Simulation summary

Q: What does r2SCAN+SOC give for the (11-20) surface of Nb4B2SnGe (space group P-6m2) (8.2 Å film) (remark: doubtful: it includes the strain energy of another functional's geometry)?
A: The γ_surf is 2.45 J m-2.

Q: What does HSE06 give for the (010) surface of Mg8Au3Bi2 (space group Cmmm) (21.9 Å film)?
A: The work function Φ is 4.43 eV.

Q: What does r2SCAN+SOC give for Sb substituting for Ge (site 4 of 7) in SnGe5 (space group Pmm2) (1 in 20)?
A: The substitutional energy is 0.77 eV.

Task: estimate the PBEsol result for a neutral Cu antisite on the Al site in CuGaAl (space group P4/nmm) (24-atom cell, chemical potentials of the pure elements) (remark: doubtful).
Answer: formation energy 0.80 eV

Q: What does r2SCAN+D4 give for a nanosheet of GaTeSiAs (space group P3m1) (1-layer) (remark: doubtful)?
A: The computed electronic band gap is 1.54 eV.

Task: estimate the r2SCAN result for a (10-10)-oriented surface of D019 Fe3Ge (space group P63/mmc) (slab thickness = 13.1 Å).
Answer: net magnetic moment μ 1.81 Bohr magnetons per atom

Q: What does r2SCAN give for AgCuIn4 (space group P4/mmm)?
A: The lattice parameter a is 4.511 Å, the c-axis lattice parameter is 6.598 Å, the density is 7.802 g/cm^3, the mean nearest-neighbour (NN) spacing is 2.753 Å and the average distance between Ag and its 8 nearest neighbours is 2.859 Å.

Q: What does PBEsol give for Ge-site Sb in HfGeO4 (space group P-421m) (sublattice concentration 1/4)?
A: The computed widest gap in the density of states around EF is 1.574 eV and the computed gap between the highest occupied and lowest unoccupied levels is 0.000 eV.

Q: What does r2SCAN give for a (010)-oriented surface of YbH2O2Cl (space group P21/m) (slab thickness = 3.5 Å)?
A: The distance between the top and bottom atomic planes of the slab is 3.963 Å and the closest atom–atom distance is 0.960 Å.

Q: What does SevenNet-l3i5 (machine-learned potential) give for the (001) surface of La2GaTe (space group Cmcm) (17.4 Å film)?
A: The γ_surf is 0.53 J m-2.

Q: What does WC give for a (11-20)-oriented surface of TiVC2 (space group P63/mmc) (slab thickness = 7.4 Å)?
A: The net magnetic moment μ is 0.13 Bohr magnetons per atom.

Task: estimate the HSE06+D3(BJ) result for a neutral Cu vacancy (10-fold site) in Cu2Te (space group Cmcm) (calculated in a cell of 36 atoms).
Answer: density of states N(E) averaged over approximately EF ± 0.4 eV 0.320 states/eV per atom

Q: What does HSE06 give for a (10-10) slab of Sc6MnAs2 (around 12 Å in thickness, indices relative to the ordered structure's axes, outermost Sc exchanged for Hf)?
A: The net magnetic moment μ is 0.20 Bohr magnetons per atom.

Q: What does r2SCAN give for a (110)-oriented surface of HfTiTe4 (space group Imma) (slab thickness = 5.5 Å)?
A: The γ_surf is 0.34 J m-2.

Task: estimate the HSE06 result for a (110)-oriented surface of Au3Ag7 (space group C2/m) (slab thickness = 7.8 Å).
Answer: density of states N(E) averaged over approximately EF ± 0.2 eV 0.260 states/eV per atom

Q: What does TM give for In substituting for Pb in Ti6Pb2O (space group P-3m1) (1 in 6)?
A: The density of states N(E) averaged over approximately EF ± 0.4 eV is 1.014 states/eV per atom.

Q: What does r2SCAN give for a neutral Pd vacancy (site 3 of 5) in NbMnPd14 (space group P4/mmm) (32-atom cell)?
A: The density of states N(E) averaged over approximately EF ± 0.4 eV is 0.938 states/eV per atom, the spin polarization near EF is -7.17 %, the total spin moment per cell is 10.05 μ_B and the maximum site-projected spin moment is 4.280 μ_B.

Q: What does r2SCAN give for a neutral O vacancy (next to 1 Nb and 1 W) in VNbW2O10 (space group P4mm) (28-atom cell)?
A: The average outward displacement of the defect's nearest neighbors is -0.173 Å and the displacement d_max of the most displaced host atom is 0.808 Å.

Task: estimate the PBEsol+SOC result for a (10-11) film of Co2PtNi2 (about 9 Å thick (on the ordered crystal's own axes)).
Answer: density of states N(E) averaged over approximately EF ± 0.2 eV 1.337 states/eV per atom, maximum site-projected spin moment 1.926 μ_B and max. abs. orbital moment on a single atom 0.096 μ_B

Task: estimate the PBEsol result for Ag substituting for Hg in CuHgF5 (space group C2/m) (1 in 4).
Answer: density of states N(E) averaged over approximately EF ± 0.4 eV 0.243 states/eV per atom, spin polarization near EF 3.23 %, total spin moment per cell 0.944 μ_B and maximum site-projected spin moment 0.818 μ_B

Q: What does PBEsol give for a neutral Ru antisite on the Th site in ThRuSi3 (space group I4mm) (calculated in a cell of 25 atoms)?
A: The density of states N(E) averaged over approximately EF ± 0.4 eV is 0.389 states/eV per atom.

Q: What does PBEsol give for KSrRhH6 (space group F-43m)?
A: The ΔHf is -0.53 eV per atom.

Task: estimate the PBEsol result for a (101)-oriented surface of scheelite-type CaMoO4 (slab thickness = 4.7 Å).
Answer: electron affinity (EA) 2.91 eV

Q: What does r2SCAN give for K substituting for Ba in Ba2SrMgO (space group P4/mmm) (1 in 12)?
A: The c-axis lattice parameter is 5.133 Å, the average distance from the dopant site to its 2 nearest neighbors is 3.084 Å and the ΔV_atom/V_atom is -0.056 %.